## clean TiN(100), reaction C4H4N* + H2 → pyrrole + H* at a full inhibitor layer of pyrrole (bound by pyrrole → C4H4N* + ½ H2; 3.9 per nm²), 1.78 nm² cell
RPBE//r2SCAN+rVV10 results
remark: r2SCAN+rVV10 missed its lab check on layers' densities and losses; a lower path may exist; includes a rearrangement of the surface
activation energy Ea referenced to the adsorbed state: 1.25 eV

## pristine Cu(100), reaction C4H9S* → C4H8 + SH* at a full inhibitor layer of butanethiol (bound by BuSH → C4H9S* + ½ H2; 5.9 per nm²), 1.01 nm² cell
r2SCAN+rVV10 results
remark: this method missed its lab check on layers' densities and losses
reaction barrier: 1.60 eV
reaction energy before product desorption: 1.08 eV
energy of reaction to the separated products: 1.21 eV
reaction energy for desorption of the gaseous product: 0.13 eV

## NH2- and H-passivated Si(100)-(2×1) with one of each on every dimer and the NH2 groups lined up on a single side of the row, reaction Si-H* + Ru(tmm)(CO)3 → Si-Ru(CO)3(tmm·H)* (Ru(tmm)(CO)3 = tricarbonyl(trimethylenemethane)ruthenium), 1.18 nm² cell
rev-vdW-DF2//r2SCAN+rVV10 results
remark: r2SCAN+rVV10 missed its lab check on barriers; from a constrained structure, not a true saddle
activation energy Ea referenced to the adsorbed state: 1.70 eV
energy of the transition state with respect to the separated reactants: 1.24 eV

## β-Si3N4(0001) with 6.0 OH and 6.0 NH per nm², carrying the product of O-H* + Ru(PhEt)(Et-chd) → O-Ru(PhEt)(Et-chd·H)*, reaction Ru(PhEt)(Et-chd·H)* + H2 → RuH(PhEt)* + Et-chd·H2, 1.50 nm² cell
rev-vdW-DF2//r2SCAN+rVV10 results
remark: not checked against measurements; a lower path may exist; the slab has a lower form
activation energy Ea referenced to the adsorbed state: 0.84 eV
energy of the transition state with respect to the separated reactants: 0.75 eV